First-principles data

| compound | symmetry | system | method | remark | result | lab value |
|---|---|---|---|---|---|---|
| Ag2 Na1 S4 Sb1 | I-42m | (100)-oriented surface, t_film = 15.2 Å | LDA | - | IP 5.6 eV | - |
| zinc-blende GaP | F-43m | - | PBE+D3(BJ) | - | calculated largest gap near EF 1.657 eV; calculated energy gap between occupied and unoccupied states 1.657 eV | band gap = 2.3 eV (zinc-blende, indirect) |
| ordered Hf0.5Ti0.5N | P4/mmm | (110)-oriented surface, t_film = 4.4 Å | PBEsol | - | WF 2.7 eV | - |
| GaAlSb2 | R3m | (11-20) surface, 8.7 Å film | HSE06@PBE | - | calculated bandgap energy 1.1 eV | - |
| Cs2 La1 Te6 Y1 Zn2 | C2/m | - | PBE | - | atomic volume 39 A^3/atom | - |
| Al1 Ga2 In1 Sb4 | Ima2 | - | r2SCAN+rVV10 | - | me* 0.05 m_e | - |
| ordered CoGe0.5Si0.5 | P21 | (001)-oriented surface, t_film = 4.5 Å | PBE | - | WF 4.4 eV | - |
| Ba1 Cd1 Na2 Sb2 | Pmc21 | - | r2SCAN | - | atomic volume 31 A^3/atom | - |
| alpha-tungsten silicide | - | (101)-oriented surface, t_film = 14.9 Å | AM05 | doubtful: it includes the strain energy of another functional's geometry | surface energy per unit area 2.5 J/m2 | - |
| Ag4 In1 Y1 | F-43m | - | LDA | doubtful | electronic density of states near the Fermi level (within about 0.4 eV) 0.143 states/eV per atom | - |
| F6 Li1 Na5 | P-3m1 | - | PBE | - | unit-cell parameter a 3.248 Å; c 15.99 Å | - |
| Ge6 Nb1 Ta2 | C222 | silicon incorporated on the germanium sublattice (SiGe) (next to 5 Ge, 3 Nb and 2 Ta), with 16.7% silicon | r2SCAN | - | electronic density of states near the Fermi level (within about 0.4 eV) 0.310 states/eV per atom | - |
| Ga3AsP2 | P21 | - | PBEsol | - | unit-cell parameter a 3.884 Å; lattice parameter b 6.402 Å; c 10.27 Å | - |
| Al2 Ga1 Sb3 | Imm2 | - | r2SCAN | - | unit-cell parameter a 4.365 Å; lattice parameter b 13.09 Å; c 6.162 Å; mass density 4.614 g/cm^3; mean nearest-neighbour distance 2.665 Å; shortest interatomic distance 2.660 Å | - |
| Hf2 S5 Se1 Zr1 | - | two-dimensional crystal | HSE06 | - | IP 6.7 eV | - |
| 4H-ZnS | P63mc | (11-20) surface, 5.7 Å film | r2SCAN | doubtful: it includes the strain energy of another functional's geometry | surface energy per unit area 0.6 J/m2 | - |